Formula	Space group	Method	Remark	Maximum zone-center phonon frequency (no LO-TO splitting) [1/cm]
hcp aluminum	P63/mmc	DFT-PBE	without LO-TO splitting	309